Computed values

At the r2SCAN+U level, double perovskite Sr<sub>2</sub>CoTeO<sub>6</sub> shows a formation energy of -2.24 eV per atom.
At the optB86b-vdW level, Sc<sub>2</sub>SnSb in Cmcm shows a formation energy of -0.82 eV per atom.
At the r2SCAN meta-GGA level, Li6FeH8 in Fm-3m shows a formation energy of -0.40 eV per atom.
At the r2SCAN+D4 level, Bi<sub>3</sub>SeS<sub>2</sub> in P-3m1 shows a formation energy of -0.33 eV per atom.
According to r2SCAN+U, Ti<sub>2</sub>SnO<sub>6</sub> in P-31m has a formation energy of -2.81 eV per atom.
At the r2SCAN meta-GGA level, Y2ZnS in Cmcm shows a formation energy of -1.34 eV per atom.
According to r2SCAN+U, MgMnO<sub>3</sub> ilmenite has a formation energy of -2.39 eV per atom.
At the r2SCAN meta-GGA level, YPd<sub>4</sub>Al<sub>8</sub> in I4/mmm shows a formation energy of -0.75 eV per atom.